Calculated properties

* bare Ta(110) versus amorphous Si3N4 with 4.3 NH2 and 4.3 NH per nm², initial uptake of MoF6 with no inhibitor, precursor at 10 Pa: transition-state theory on r2SCAN+rVV10 (no better than guessing on published processes) (remark: this method missed its lab check on sticking probabilities; first steps on ideal surfaces, not a film's selectivity; one patch of a glass that a learned potential made; the slab has a lower form; this approach missed its lab check on selectivity; uptake on Ta(110) may be too high) log10(R_Ta(110)/R_Si$_{3}$N$_{4}$) for uptake at 250 °C 0.2, log10(R_Ta(110)/R_Si$_{3}$N$_{4}$) for uptake at 400 °C 1.0, log10(R_Ta(110)/R_Si$_{3}$N$_{4}$) for uptake at 550 °C 1.7